DD-PBE0 on HSE06 geometries run on cubic yttrium sesquioxide (Ia-3), H in an interstitial position neighboring an O self-interstitial, charge 0, spin 1/2, about C1 symmetry, nucleus: H with 1 O at 0.98 Å and 3 Y at 2.38 to 2.70 Å, part of the defect, 4.68 Å from the atom with the most spin (remark: this charge is never the stable one) finished: isotropic hyperfine constant a of the ¹H nucleus = 0.00 MHz, axial component b of the ¹H hyperfine tensor (with A∥ = a + 2b) = 0.63 MHz, net spin within the atom's Voronoi cell = 0.000 electrons
hybrid DFT (HSE06) run on theta-Al2O3 (C2/m), interstitial H next to interstitial H, charge -1, spin 1/2, about C1 symmetry, nucleus: H with 2 Al at 1.62 to 1.63 Å, part of the defect, 2.18 Å from the atom with the most spin (remark: this charge is never the stable one) finished: isotropic hyperfine constant a of the ¹H nucleus = 0.04 MHz, axial component b of the ¹H hyperfine tensor (with A∥ = a + 2b) = 4.00 MHz, net spin within the atom's Voronoi cell = -0.001 electrons
DD-PBE0 on HSE06 geometries run on o-hafnium(IV) oxide (Pca2_1), Al at the Hf position neighboring H in an interstitial position, charge -1, spin 1/2, about C1 symmetry, nucleus: H with 1 O at 0.98 Å and 1 Hf at 2.38 Å, part of the defect, 2.74 Å from the atom with the most spin (remark: this charge is never the stable one; the electron may be partly the host's own) finished: isotropic hyperfine constant a of the ¹H nucleus = 20.1 MHz, axial component b of the ¹H hyperfine tensor (with A∥ = a + 2b) = 1.59 MHz, net spin within the atom's Voronoi cell = 0.010 electrons